1. LiReN2 (space group P63/mmc): HSE06 theoretical lowest direct bandgap 2.92 eV, theoretical band gap with SOC 0.78 eV
2. Hf7Rh2B11 (space group Cmcm), element: Rh: r2SCAN specific surface energy of the easiest face in its most favourable termination 1.65 J m⁻², work function ϕ of the energetically favoured termination of the easiest-to-form crystal face 4.06 eV, plan-view Rh share of the lowest-surface-energy plane 73 %